Computed values

Q: What does r²SCAN+SOC give for Sc4BBrCl4 (C2/m)?
A: The density of states N(E) averaged over approximately EF ± 0.4 eV is 0.374 states/eV per atom.

Q: What does PBEsol give for a Ta-on-Nb substitution (TaNb) in Nb4Sr3O12 (Im-3) (substituted fraction x = 1/8)?
A: The density of states N(E) averaged over approximately EF ± 0.4 eV is 0.174 states/eV per atom.

Q: What does HISS give for Ta3RuSe8 (Cm)?
A: The density of states N(E) averaged over approximately EF ± 0.4 eV is 0.331 states/eV per atom.

Task: estimate the r²SCAN result for a Nb-on-Mo substitution (NbMo) in Mo2C (P-31m) (substituted fraction x = 1/18).
Answer: density of states N(E) averaged over approximately EF ± 0.4 eV 0.588 states/eV per atom